Computed values

According to hybrid DFT (HSE06), Sn substituting for Nb in WC-type NbN [P-6m2] (1 in 18) has a density of electronic states g(E) within roughly 0.4 eV on either side of the Fermi level of 0.159 states/eV per atom.
According to DFT (r2SCAN), the (010) orthorhombic Zr6C2O surface [Pnnm] (8.5-Å-thick slab) has a work function Φ of 2.95 eV.
According to DFT (r2SCAN), Cl substituting for O (site 3 of 3) in CuInO3 [R3m] (1 in 21) has a substitutional energy of 1.63 eV.
According to v2-sregTM, triclinic Ca3Ag4Al7 [P-1] has a density of electronic states g(E) within roughly 0.4 eV on either side of the Fermi level of 0.382 states/eV per atom.
According to DFT (r2SCAN), monoclinic ordered In0.5Ga0.5NbO4 [P2] (remark: doubtful: two programs disagree under PBEsol) has a hole effective mass (harmonic mean over directions) of 2.509 m₀.
At the DFT-PBEsol level, a neutral Te interstitial in Cd3ZnSTe3 [R3m] (32-atom cell, from the pure elements) shows an energy of formation of 1.50 eV.
According to r²SCAN+SOC, orthorhombic ordered ScCu2Al2.5Ga0.5 [Cmmm] has a volume of 15.5 A^3/atom.
At the hybrid DFT (HSE06) level, Ag substituting for Pt (next to 8 Nb and 4 Pt) in Nb2Pt3 [C2/m] (1 in 21) shows a substitutional energy of 2.10 eV.
At the rMS-RPBEl level, the (110) tetragonal La2ScZn surface [P4mm] (10.0-Å-thick slab) (remark: doubtful: it includes the strain energy of another functional's geometry) shows a γ_surf of 0.79 J/m^2.
According to r²SCAN+SOC, a neutral Te vacancy (next to 3 Hg and 1 Zn) in HgZn3STe3 [P3m1] (32-atom cell, from the pure elements) (remark: doubtful: it includes the strain energy of another functional's geometry) has an energy of formation of 1.17 eV.
At the DFT (r2SCAN) level, rhombohedral YNb17C9 [R3m] shows a density of electronic states g(E) within roughly 0.4 eV on either side of the Fermi level of 0.475 states/eV per atom.
At the MACE-MPA-0 (machine-learned potential) level, a neutral Pd vacancy in tetragonal PdZn3 [I4/mmm] (Zn-rich limit, 36-atom supercell) shows an energy of formation of 0.44 eV.
According to PBEsol+DMFT, the (110) tetragonal FeRhAl2 surface [P4/mmm] (4.1-Å-thick slab) has a highest long-lived on-site d-electron moment in the paramagnetic (PM) phase of 1.864 μ_B and a max. d-shell μ_inst of 2.301 μ_B.
At the DFT-PBEsol level, a (001)-oriented film of Pd2Au5Ag2 (ca. 8 Å thick, in the ordered crystal's own setting, outermost Au sites occupied by Hg) shows an avg. NN distance r_NN of 2.831 Å, a geometric thickness (center to center of the outermost atoms) of 7.257 Å and a nearest-neighbour distance from a substitution site to the rest of the slab of 2.832 Å.
According to DFT-PBEsol, a neutral Cu interstitial in YSc2AlO6 [R3] (40-atom cell) has a total magnetic moment per cell of 1 μ_B and a largest atomic spin magnetic moment of 0.133 μ_B.
According to HSE12s, the (100) tetragonal Pt4Ni3Ga surface [I4/mmm] (7.7-Å-thick slab) (remark: doubtful: the cells may be in different spin or electronic states, so their differences needn't come from the stated change) has a net magnetization of 0.58 μ_B/atom.
At the DFT (r2SCAN) level, the (11-20) rhombohedral KScSe2 surface [R-3m] (7.9-Å-thick slab) shows a γ_surf of 0.51 J/m^2.
At the DFT (r2SCAN) level, a substitutional Si impurity at the Al site in cubic NbRu2Al [Fm-3m] (1-in-8 replacement) shows a density of electronic states g(E) within roughly 0.4 eV on either side of the Fermi level of 0.292 states/eV per atom.
According to r²SCANh, a substitutional N impurity at the O site (2-fold site) in monoclinic LiNbO3 [Pm] (1-in-18 replacement) has a calculated largest eigenvalue gap in the neighborhood of the Fermi level of 1.922 eV, a calculated HOMO-LUMO energy gap ΔE_HL of 1.922 eV, a total magnetic moment per cell of 1 μ_B and a largest atomic spin magnetic moment of 0.562 μ_B. Measurements on undoped LiNbO3 (trigonal, R3c) find a band gap of 4.2 eV (single crystal).
At the PET-MAD-S 1.6 (machine-learned potential) level, monoclinic Tl2Pb2Se3 [C2/m] shows a VRH shear modulus G of 9.70 GPa, a VRH Young's modulus of 24.88 GPa, a Poisson's ratio from the Hill-averaged bulk and shear moduli of 0.282, a polycrystalline P-wave velocity of 2.025 km/s, a shear sound speed (polycrystalline) of 1.116 km/s and a θ_D from the mean sound velocity of 116.3 K.
At the DFT-PBEsol level, cubic NbIrNi4 [F-43m] shows a density of electronic states g(E) within roughly 0.4 eV on either side of the Fermi level of 1.116 states/eV per atom.
According to optB88-vdW, the (110) tetragonal ZrTa4C5 surface [I4/mmm] (9.0-Å-thick slab) has a density of electronic states g(E) within roughly 0.2 eV on either side of the Fermi level of 0.269 states/eV per atom.
According to hybrid DFT (HSE06), monoclinic Cs3La3Te5S [Cm] has a mixing energy relative to CsLaS2 and CsLaTe2 in the R-3m structure of 11.63 meV per atom.
According to vdW-DF2, an atomically thin sheet of monoclinic Ge2ZrF8 [C2/m] (N = 2 layers) has an E_vac − E_VBM of 7.73 eV.
At the DFT (LDA) level, the (100) tetragonal PdPtGe surface [I-4m2] (9.9-Å-thick slab) shows a density of electronic states g(E) within roughly 0.2 eV on either side of the Fermi level of 0.451 states/eV per atom.
According to v2-sregTM, a (100)-oriented film of ZrNb2C2 (ca. 10 Å thick, in the ordered crystal's own setting, outermost C sites occupied by Ge) has a work function Φ of 4.59 eV.
According to hybrid DFT (HSE06), the (010) triclinic W2RuSe4 surface [P-1] (13.2-Å-thick slab) has a γ_surf of 0.30 J/m^2.
According to PET-OMat-S (machine-learned potential), a substitutional Zn impurity at the B site in triclinic BaBiBS4 [P-1] (1-in-6 replacement) has a substitutional energy of 0.98 eV.
At the M06-SX level, a substitutional Pd impurity at the Cu site in orthorhombic AgCu2PS4 [Pmn21] (doped with 25% palladium) (remark: doubtful) shows a calculated largest eigenvalue gap in the neighborhood of the Fermi level of 1.449 eV.
At the DFT-PBEsol level, monoclinic Nb3MoWAl [Cm] shows a volume of 16.5 A^3/atom.
According to DFT (LDA), a substitutional Cd impurity at the Mg site in tetragonal MgY4Ga3 [P4/mmm] (1-in-4 replacement) (remark: doubtful: it includes the strain energy of another functional's geometry) has a substitutional energy of -0.62 eV.
According to DFT-PBEsol, trigonal Y3Ag2Al [P-3m1] has a heat of formation of -0.38 eV atom⁻¹.